Computed values

transition-state theory on r²SCAN+rVV10 (no better than guessing on published processes) gives the initial uptake of tricarbonyl(cycloheptatriene)molybdenum after the inhibitor aniline (100 Pa; a layer with a one-molecule gap in each cell wherever it stays) on bare Mo(110) versus amorphous Si3N4 with 4.3 NH2 and 4.3 NH per nm² (precursor at 10 Pa) (remark: this method missed its lab check on sticking probabilities; first steps on ideal surfaces, not a film's selectivity; one patch of a glass that a learned potential made; the slab has a lower form; this approach missed its lab check on selectivity; uptake on Mo(110) may be too high) a log10 of the uptake rate on Mo(110) over that on Si3N4 (150 °C) of 13.5, a log10 of the uptake rate on Mo(110) over that on Si3N4 (250 °C) of 12.0 and a log10 of the uptake rate on Mo(110) over that on Si3N4 (350 °C) of 11.0.